Computed values

Rh₂Ga₉ (Pc) (structure optimized with r2SCAN, axes chosen so that c > a > b) was studied in HSE06 + Boltzmann transport with a constant mean free path (remark: the same calculation in r2SCAN missed its lab check), where its direction-averaged initial slope dρ_H/dB of the ordinary Hall resistivity at 295 K (negative if electron-like) equals -0.286 ×10⁻¹⁰ m³/C.

the aqueous cleavage of the Si-N bond of Si(NH2)2(OH)-NHSiH3 (a cluster model of silicon nitride) by NH2OH (by its O) (3 further explicit waters, etchant at 1 mol/L, associative path) was studied in ωB97M-V/C-PCM//B3LYP-D4 (remark: this method missed its lab check), where its ΔG‡ of TS4 (Si–N bond scission) measured from the separated reactants at 25 °C equals 52.7 kJ mol⁻¹ and its free energy of the product complex with respect to the isolated reactants at 25 °C equals -13.9 kJ mol⁻¹.

the transition state of the gas-phase reaction Al(CH3CH(CH3)O)(CH3)2 + SiH3OSiOSiH3 → Al(Si(CH3)(OSiH3)2)(CH3CH(CH3)O)(CH3) (singlet path; second reactant: a molecular model of a twofold Si, which is a silylene; surface modeled: silica) was studied in ωB97X-D3(BJ), where its magnitude of ν_imag equals 171 1/cm and its Hirshfeld partial charge summed over the first reactant's atoms equals -0.06 e.

Within RPBE//rev-vdW-DF2, the reaction CCHCHCCHC* → CCHCHC* + CHC* on Ni(111) (remark: not checked against measurements) is found to have a ΔE_rxn (species adsorbed separately) of 0.37 eV.

Within DD-PBE0, interstitial O in amorphous In-Ga-Zn oxide (In:Ga:Zn = 1:3:2) (mean over sites, Fermi level at the conduction band minimum, against ½O2) (remark: a learned potential made the glass; not checked against measurements, and a related check on crystals missed) is found to have a defect formation energy, q = 0 of 1.01 eV and a defect formation energy, q = -2 of -2.52 eV.

Within PBE0-D3(BJ) on r2SCAN+rVV10 geometries, one CH4 molecule in densified glassy SiO₂ (lowest-energy site in one cell, centered 2.68 Å from the nearest atom of the pristine glass, shortest contact H–O 2.35 Å) (remark: not checked against measurements; the glass is a bond-switching model) is found to have an incorporation energy relative to the isolated gas species (negative if bound) of 0.07 eV.

Within harmonic transition-state theory on optB88-vdW//rev-vdW-DF2, the reaction cyclo[C(CC)CHCHC(CH)CHCH]* + O* → cyclo[C(C)CHCHC(CC)CHCH]* + OH* on Ru(0001) (remark: the same calculation in rev-vdW-DF2 missed its lab check on barriers) is found to have a log10 k_fwd (s⁻¹ per site, unit coverages) at 200 °C of -2.0, a log10 k_fwd (s⁻¹ per site, unit coverages) at 300 °C of 0.7, a log10 k_fwd (s⁻¹ per site, unit coverages) at 400 °C of 2.6 and a log10 of the backward rate constant in site⁻¹ s⁻¹ at 300 °C and unit coverages of 5.1.

A Zn atom (bonded to 4 O; 3.60 Å from the defect) at interstitial H (charge +1; as a hydroxyl; nearest metals Zn at 2.5 Å, Zn at 2.5 Å, Zn at 2.5 Å, Zn at 2.9 Å and Ga at 2.9 Å) in amorphous Ga-Zn oxide (Ga:Zn = 1:2) was studied in r²SCAN (remark: such values missed their lab check; a learned potential made the glass), where its zinc-67 quadrupolar coupling C_Q equals -20.8 MHz and its electric field gradient asymmetry parameter equals 0.69.

A surface Mo atom (bonded to 10 Mo, and to Si of the adsorbate; level with the adsorbate-free surface's top heavy atom; one of 2 alike) beside reacted Si(nPr)Cl3 (split into C3H7Si (on Mo) and 3 × Cl (on Mo)) on bare Mo(110) (coverage 0.89 per nm²) was studied in r2SCAN ΔSCF on r2SCAN+rVV10 geometries (remark: its lab check passed, but had no case like this; other products may be lower), where its Mo 3d5/2 core-level binding energy (CLBE, Fermi-level reference, aligned to one measured peak) equals 227.58 eV, its Mo 3d5/2 BE shift from the substrate signal equals -0.31 eV, its initial-state contribution to the Mo 3d5/2 core-level shift relative to the substrate peak equals -0.28 eV and its Mo 3d5/2 XPS shift due to final-state effects, measured from the substrate's own peak equals -0.03 eV.

gaseous GaH2(NHtBu) (name: (tert-butylamido)dihydridogallium) was studied in B2GP-PLYP-D3(BJ)//ωB97X-D3(BJ) (remark: not checked against measurements; the ion is at best metastable), where its adiabatic electron affinity (AEA) equals -0.14 eV and its VDE (anion) equals 0.65 eV.

Within transition-state theory on optB88-vdW//r2SCAN+rVV10, the reaction Zr(NMe2)4 → C8H23N4Zr* + H* (by C-H scission; Zr(NMe2)4 = tetrakis(dimethylamido)zirconium) at a full inhibitor layer of acetic acid (bound by AcOH → C2H3O2* + ½ H2; 7.4 per nm²), less one molecule per cell, on W(110) (clean surface) (lateral cell area 1.48 nm², under 10 Pa of gas) (remark: not checked against measurements; an unconfirmed saddle; with estimated vibrations) is found to have an activation energy of the reaction from the adsorbed state, from the local Arrhenius slope at 250 °C of 1.88 eV, a lg(k/s⁻¹) for the reaction starting from the adsorbed state, 250 °C of -10.2 and a log10 of the reactive sticking coefficient at 250 °C of -23.2.

Within r2SCAN+rVV10, single Ru atom on free-standing monolayer 1H-MoSe₂ with one Se of the top layer substituted by O (remark: not checked against measurements; a trap on the path costs more to leave; from below, a trap on the path costs more to leave; assumes that the spin changes freely) is found to have an energy barrier for penetration through the sheet from above, measured from the landing site of 1.05 eV and a penetration barrier from below, relative to the landing site of 1.21 eV.

An In atom (bonded to 5 O; to 4 O without the defect; 3.32 Å from the defect) at interstitial H (charge -1; as H on metal; nearest metals Zn at 1.6 Å, In at 2.0 Å, Ga at 2.9 Å, Ga at 3.1 Å and In at 3.3 Å) in low-density a-InGaZnO₄ (ρ = 5.24 g/cm³) was studied in r²SCAN (remark: such values missed their lab check, which had only other elements; a learned potential made the glass; usually not the lowest form at this charge), where its ¹¹⁵In quadrupole coupling C_Q (eQV_zz/h) equals 381 MHz and its electric field gradient asymmetry parameter equals 0.60.

Within ωB97X-D3(BJ), the gas-phase reaction HfCp2Cl2 + B(OH)(OSiH3)2 → Hf(OB(OSiH3)2)CpCl2 + CpH (second reactant: a molecular model of boron's hydroxyl; surface modeled: silica) is found to have a length of the newly formed Hf–O bond in the first product of 1.94 angstrom, a first-product Mayer bond order for the newly created Hf–O bond of 0.99, a partial atomic charge (Hirshfeld) on Hf in product 1 of 0.65 e, a H–C internuclear separation for the new bond in the second-listed product of 1.11 angstrom and a H–C Mayer bond order in the second product (new bond) of 0.92.

the gas-phase reaction Mo(NtBu)2(NMe2)2 → Mo(NtBu)2(NMe2) + NMe2 was studied in ωB97M-V//PBE0-D3(BJ) (remark: not checked against measurements), where its bond dissociation enthalpy at 298 K equals 300.7 kJ mol⁻¹, its reaction free energy at 298 K and 1 bar equals 241 kJ mol⁻¹, its reaction free energy at 500 K and 1 bar equals 199 kJ mol⁻¹ and its reaction free energy at 700 K and 1 bar equals 158 kJ mol⁻¹.

the gas-phase ion-pair formation e⁻ + TeMeBr → TeBr⁻ + CH3⁺ + e⁻ was studied in PBE0-D3(BJ)//ωB97X-D3(BJ) (remark: not checked against measurements), where its 0 K thermochemical threshold energy equals 9.89 eV.